Calculated properties

r2SCAN+rVV10 on r2SCAN geometries gives an extra Mo atom in amorphous SiOₓ with x = 1.5 (charge state 0, averaged over cells) (remark: not checked against measurements; the glass is a bond-switching model; an electronic state is unsure) an effective migration barrier over 10 Å, measured from the lowest site of 3.92 eV.
PBEsol on r2SCAN geometries gives an extra Na atom in ordinary-density amorphous SiO2 built by bond switching (charge state +1, averaged over cells) (remark: not checked against measurements; the glass is a bond-switching model) an effective migration barrier over 10 Å, measured from the lowest site of 0.41 eV.
r2SCAN+rVV10 on r2SCAN geometries predicts that Li_i in amorphous MgAl2O4 (charge state +1, averaged over cells) (remark: not checked against measurements; a learned potential made the glass) has an effective migration barrier over 10 Å, measured from the lowest site of 1.63 eV.
PBEsol on r2SCAN geometries gives an added La atom in organosilicate glass (SiCOH), methyl-to-silicon ratio 2:3 (charge state +1, averaged over cells) (remark: not checked against measurements; the glass is a bond-switching model; charge or spin leaves the guest in some cells; a saddle is unconfirmed; a lower path may be missing) an effective migration barrier over 10 Å, measured from the lowest site of 3.51 eV.